Formula & Symmetry & System & Functional & Result \\
\hline
RuB2-type OsB2 & - & - & PBEsol & DOS within ~0.2 eV of EF 0.203 states/eV per atom \\
osbornite (TiN) & - & +1.5% uniaxial strain along [111], other dimensions held & PBEsol & DOS within ~0.2 eV of EF 0.412 states/eV per atom; ⟨vF⟩ 7.164 10⁵ m/s; strain energy 3.349 meV per atom; uniaxial normal stress (compression negative) 7.735 GPa \\
Ag & R-3m & at 2 GPa & PBEsol & DOS within ~0.2 eV of EF 0.273 states/eV per atom; ⟨vF⟩ 12.97 10⁵ m/s \\
Ag3CdNiSe4 & P-43m & -0.5% uniaxial strain along [001] & PBE & DOS within ~0.2 eV of EF 0.706 states/eV per atom; electron spin polarization in an energy window around EF 6.15 %; largest on-site spin moment 0.670 μ_B; strain energy 0.043 meV per atom; uniaxial normal stress (compression negative) -0.080 GPa \\